Calculated properties

Formula; Theory; Remark; Atomic exchange rate per path, adatom with surface atom, at 25 °C [s⁻¹]; Atomic exchange rate per path, adatom with surface atom, at 100 °C [s⁻¹]; Atomic exchange rate per path, adatom with surface atom, at 250 °C [s⁻¹]; Atomic exchange rate per path, adatom with surface atom, at 400 °C [s⁻¹]
one Cu adatom on Cu(111) with substitutional Sb at x = 0.25 in the first atomic layer; transition-state theory on r2SCAN+rVV10; "not checked against measurements; the added element's arrangement is assumed; the prefactor is assumed, and may be tenfold off"; 0.73; 230; 160000; 6.1e+06
isolated Ru adatom on Mo(110) whose top layer contains Zn at a fraction of 1/4; transition-state theory on RPBE with r2SCAN+rVV10's prefactor; "not checked against measurements; the added element's arrangement is assumed; the prefactor is assumed, and may be tenfold off"; 0.00072; 0.88; 3000; 270000
single Ag adatom on a pseudomorphic Ag bilayer on the W(110) surface; transition-state theory on RPBE with r2SCAN+rVV10's prefactor; "not checked against measurements; a lower route may have been missed; the added element's arrangement is assumed; the prefactor is assumed, and may be tenfold off"; 2800; 170000; 1.8e+07; 2.4e+08
a single Ru adatom on Ta(110) with Si in a quarter of its top layer; transition-state theory on r2SCAN+rVV10; "not checked against measurements; the added element's arrangement is assumed; the prefactor is assumed, and may be tenfold off"; 1.2; 410; 300000; 1.2e+07